Simulation summary

r2SCAN gives the (11$\bar{2}$0) surface of hexagonal YVN$_2$ (space group P6$_3$/mmc) (7.7-Å-thick slab) (remark: doubtful) a magnetic moment per atom of 0.19 μ_B/atom.
r²SCAN+rVV10 gives epsilon′-FeH a magnetic moment per atom of 1.28 μ_B/atom. Experimentally, FeH (ε' (double hcp), P63/mmc) has a saturation moment per atom of 1.1 μB (0 K, approximate, x about 1).
HSE06 predicts that a (0001)-oriented slab of Ni$_2$Sn$_3$ (about 11 Å thick, with cobalt in place of the outermost nickel) has a magnetic moment per atom of 0.23 μ_B/atom.
r2SCAN gives the (110) surface of Cr5Al (space group P4/mmm) (6.1 Å film) (remark: doubtful) a magnetic moment per atom of 0.65 μ_B/atom.
PBEsol gives the (100) surface of SmScO3 (space group Pnma) (8.6 Å film) a magnetic moment per atom of 1.00 μ_B/atom.
HISS gives monoclinic Sr$_2$CuP$_2$O$_8$ (space group C2/m) (remark: not the ground state) a magnetic moment per atom of 0.08 μ_B/atom.
PBEsol+SOC gives the (001) surface of monoclinic Ce$_2$Br$_5$ (space group P2$_1$/m) (13.4-Å-thick slab) a magnetic moment per atom of 0.41 μ_B/atom.
r²SCAN+rVV10 predicts that Ni4CuAg2 (space group Cmcm) has a magnetic moment per atom of 0.37 μ_B/atom.
PBEsol+SOC predicts that the (100) surface of BaCoTe2O8 (space group C2/m) (8.5 Å film) has a magnetic moment per atom of 0.25 μ_B/atom.
PBEsol predicts that the (11$\bar{2}$0) surface of trigonal Co$_2$N (space group P$\bar{3}$1m) (6.9-Å-thick slab) (remark: doubtful) has a magnetic moment per atom of 0.10 μ_B/atom.
HSE06 predicts that tetragonal MnAgAl$_2$ (space group P4/mmm) has a magnetic moment per atom of 0.83 μ_B/atom.
r2SCAN gives hexagonal Zr$_3$CoAl$_3$Sn$_2$ (space group P$\bar{6}$2m) a magnetic moment per atom of 0.17 μ_B/atom.
optPBE-vdW predicts that the (110) surface of tetragonal ZrNbMn$_2$ (space group P4/mmm) (6.5-Å-thick slab) has a magnetic moment per atom of 0.57 μ_B/atom.
r2SCAN predicts that the (11$\bar{2}$0) surface of trigonal Ru$_2$CoAg (space group P3m1) (6.7-Å-thick slab) has a magnetic moment per atom of 0.69 μ_B/atom.
HSE06 gives the (11-20) surface of KCrSeTe (space group R3m) (5.9 Å film) a magnetic moment per atom of 0.75 μ_B/atom.
r2SCAN gives a (010) film of Co2Pt2NiAl (about 7 Å thick (on the ordered crystal's own axes), with Ru for the outermost Al) a magnetic moment per atom of 1.06 μ_B/atom.
r2SCAN gives the (11$\bar{2}$0) surface of rhombohedral NiAgCu$_2$ (space group R3m) (6.6-Å-thick slab) a magnetic moment per atom of 0.16 μ_B/atom.
HISS gives TiCr2S6 (space group C2/m) a magnetic moment per atom of 0.49 μ_B/atom.
r2SCAN predicts that a (110) film of ZrTiCu (about 9 Å thick, with Ag for the outermost Cu) has a magnetic moment per atom of 0.37 μ_B/atom.
PBEsol predicts that the (100) surface of tetragonal CsK$_2$OsO$_4$ (space group I$\bar{4}$m2) (9.6-Å-thick slab) has a magnetic moment per atom of 0.12 μ_B/atom.
HSE06 gives the (001) surface of monoclinic VPt$_3$ (space group P2$_1$/m) (8.9-Å-thick slab) a magnetic moment per atom of 0.33 μ_B/atom.
r2SCAN gives Fe3InSnPb (space group Amm2) a magnetic moment per atom of 1.19 μ_B/atom.
HSE06 predicts that the (101) surface of tetragonal BaMn$_2$Bi$_2$ (space group I4/mmm) (12.9-Å-thick slab) (remark: not the ground state) has a magnetic moment per atom of 1.74 μ_B/atom.
PBEsol gives the (001) surface of monoclinic FeRhS$_4$ (space group P2$_1$/c) (11.0-Å-thick slab) a magnetic moment per atom of 0.05 μ_B/atom.
LDA+SOC predicts that hexagonal UCuGe (space group P$\bar{6}$m2) has a magnetic moment per atom of 0.53 μ_B/atom.
rVV10 gives a sheet of NiCl2 (space group P63mc) (1 layer) a magnetic moment per atom of 0.67 μ_B/atom.
HSE06 predicts that the (100) surface of tetragonal MnAl$_3$ (space group P4$_2$/mnm) (6.2-Å-thick slab) has a magnetic moment per atom of 0.79 μ_B/atom.
HSE06 gives a (100)-oriented slab of Pt$_4$NiCu$_5$ (about 13 Å thick, orientation given in the ordered crystal's axes, with silver in place of the outermost copper) a magnetic moment per atom of 0.18 μ_B/atom.
PBEsol predicts that the (100) surface of U2Ir2Sn (space group P4/mbm) (3.8 Å film) has a magnetic moment per atom of 0.71 μ_B/atom.
HSE06 predicts that a 2D form of monoclinic CoFCl (space group P2$_1$/m) (2-layer) has a magnetic moment per atom of 1.00 μ_B/atom.
MS-PBEl gives orthorhombic FeAl (space group Imma) a magnetic moment per atom of 1.02 μ_B/atom.
r2SCAN gives tetragonal RhCo$_2$Ni (space group I4/mmm) a magnetic moment per atom of 1.42 μ_B/atom.